r²SCAN gives CaAlNpO6 (No. 163) an energy above the convex hull of 115 meV/atom, a cohesive energy of 5.98 eV atom⁻¹, a density of 5.70 g/cc and a DFT+SOC formation energy of -3.021 eV atom⁻¹.